Simulation summary

compound	symmetry	case	functional	remark	result
ZrClBr2	No. 63	-	rev-vdW-DF2	-	calculated band gap E_g 0.00 eV
TaPtSi	No. 62	-	OFR2	doubtful: it includes the strain energy of another functional's geometry	ΔH_f -0.70 eV per atom
HfOsP	No. 157	S substituting for P (next to 6 Hf and 3 Os), substituted fraction x = 1/9	MACE-MPA-0 (machine-learned potential)	-	ΔE_sub 1.03 eV
(110) TiV4Pt5 surface	No. 123	d_slab = 5.7 Å	r²SCAN	-	surface energy per unit area 2.53 J/m²
(100) Ge2Si2C surface	No. 44	d_slab = 7.1 Å	HSE06	-	calculated band gap E_g 0.00 eV
CaLaSe2	No. 123	-	PBEsol+D3	-	bulk modulus 68 GPa
keatite (SiO2)	No. 96	neutral O vacancy (site 1 of 3), 36-atom cell, Si-rich growth conditions	HSE06	-	defect formation energy 1.31 eV
(101) La4YSn3 surface	No. 140	d_slab = 13.9 Å	MACE-MPA-0 (machine-learned potential)	-	surface energy per unit area 0.77 J/m²